Calculated properties

Task: estimate the PBE result for tetragonal NiRuHf₂ [P4/mmm, #123] (biaxial ε_∥ = +2%, (001) plane) (remark: doubtful).
Answer: energy relative to the unstrained cell 11.84 meV/atom

Q: What does PET-OMat-S+D3(BJ) (machine-learned potential) give for monoclinic Zn₇HgTe₈ [Pm, #6] (biaxial ε_∥ = -1.5%, (010) plane)?
A: The volume is 28 Å³ per atom.

Task: estimate the LDA result for tetragonal GeSb₂Te₄ [I-4m2, #119].
Answer: volume 31 Å³ per atom

Q: What does MS2 give for orthorhombic tridymite (SiO2) [C2221]?
A: The calculated band gap is 6.1 eV.
Experiment gives SiO2 (phase not stated) a band gap of 9.0 eV (300 K).

Q: What does PET-OMat-S (machine-learned potential) give for VSi [F-43m]?
A: The energy relative to the Cmmm structure is 1303 meV/atom.

Q: What does r2SCAN give for orthorhombic FeCu₂RbO₃ [Pnma, #62]?
A: The largest spin moment on one atom is 3.620 μB.

Task: estimate the PET-MAD-S 1.6+D3(BJ) (machine-learned potential) result for monoclinic Br₂Cl₃F₃ [Cm, #8].
Answer: lowest optical phonon at the zone centre (negative if imaginary) 53.07 cm⁻¹

Task: estimate the r2SCAN result for purple plague (AuAl2) [Fm-3m].
Answer: density of states within about 0.2 eV of the Fermi level 0.290 states/eV per atom, mean Fermi velocity 11.28 10⁵ m/s, shear modulus (Hill average) 45.60 GPa, Young's modulus (Hill average) 121.3 GPa, elastic constant C11 161.8 GPa and elastic constant C12 97.90 GPa

Q: What does PBEsol give for hexagonal Cu₂La [P6/mmm, #191]?
A: The lowest optical phonon at the zone centre (negative if imaginary) is 120.2 cm⁻¹.

Q: What does PBEsol give for tetragonal Ag₃LaBa₂O₆ [P4/mmm, #123] (biaxial ε_∥ = +3%, (110) plane)?
A: The volume is 18 Å³ per atom.

Task: estimate the PBEsol result for tetragonal TiZrBa₂O₆ [P4/mmm, #123] (biaxial ε_∥ = -3%, (001) plane).
Answer: strain normal to the (001) plane 1.924 %

Q: What does LDA give for stannite CoCu₂SiS₄ (at 2.5 gigapascals)?
A: The magnetic moment is 0.0 μB per atom.

Q: What does MACE-MPA-0 (machine-learned potential) give for MnNiCo6 [P4/mmm]?
A: The elastic constant C44 is 126.5 GPa, the Poisson's ratio (Hill average) is 0.267, the longitudinal speed of sound in a polycrystal is 5.719 km/s, the transverse speed of sound in a polycrystal is 3.226 km/s and the elastic Debye temperature is 478.8 K.

Q: What does PBE give for hexagonal Pb₃FeLa₅ [P6₃/mcm, #193]?
A: The lattice constant a is 9.801 Å and the lattice constant c is 6.889 Å.

Q: What does PET-OMAD-S (machine-learned potential) give for orthorhombic Sn₂Ag₅Zr [Pmm2, #25] (biaxial ε_∥ = -1%, (100) plane) (remark: doubtful: it relaxed to a cell whose proportions differ from the given one's by over 8%)?
A: The volume is 19 Å³ per atom.

Q: What does PBE give for hexagonal Mo₂TaC₃ [P-6m2, #187] (under uniaxial strain of +1.6% in the [0001] direction)?
A: The volume is 11 Å³ per atom.